{"formula": "CaFe2Al2B", "sg": "P4/mmm", "xc": "r2SCAN with spin–orbit coupling", "MCA constant [MJ/m³]": 0.067, "magnetocrystalline anisotropy (MCA) [meV per magnetic atom]": 0.019}
{"formula": "KCaCrCl6", "sg": "P-31c", "xc": "r2SCAN with spin–orbit coupling", "orbital moment per Cr atom (M ∥ c) [μ_B]": -0.017, "orbital moment μL of Cr with magnetisation parallel to [1 −1 0] [μ_B]": -0.017}